Computed values

crystal & space group & system & method & theoretical band gap [eV] \\
\hline
TiSiC2 & P63mc & +3% biaxial strain in the (0001) plane & GW (G0W0@PBEsol) & 1.76 \\
GaBN2 & P3m1 & - & DFT-LDA & 3.13 \\